Calculated properties

hexagonal La2O3 (P-3m1), interstitial H next to interstitial O by HSE06 (remark: the host may rearrange around H_i–O_i(-3); H_i–O_i(-3) may not be converged) => binding energy (positive if they attract) (H_i(-1) + O_i(-2) → H_i–O_i(-3)) 0.22 eV
monoclinic C11H10O3 (P21), F dopant on an O site, site 2a at 0.13 0.5 0.02 by r2SCAN+rVV10 with HSE06 band edges => unpaired electrons (charge +1) 0.00, unpaired electrons (charge 0) 1
orthorhombic AlO8Sr4Ta (Cmmm), (111) surface, top layer a half-occupied layer of O, then 2 Sr, from the bulk band edges by HSE06 => ionization energy 4.89 eV
RhSnS (P21/c), Sn vacancy by r2SCAN with HSE06 band edges => unpaired electrons (charge 0) 2, unpaired electrons (charge -1) 1
rhombohedral Cl6Cs2LiSc (R-3m), Zr dopant on a Sc site, site 3b at 0 0 0.5 by HSE06 (remark: further charges may be stable) => transition level above valence band (+1/0) 3.98 eV, transition level below conduction band (+1/0) 1.43 eV
orthorhombic CaCuIn2 (Cmcm), (001) surface, top layer In, then CaCu by r2SCAN => outer atoms move out from slab middle (In) 0.05 Å
MgGa2GeN4 (I-42m), (101) surface, ending in half a plane of Mg over N, from the bulk band edges by HSE06 => ionization energy 6.04 eV
spinel MgSc2Se4 (Fd-3m), Br on Se's site by HSE06 => transition level above valence band (+1/0) 2.00 eV, transition level below conduction band (+1/0) 0.03 eV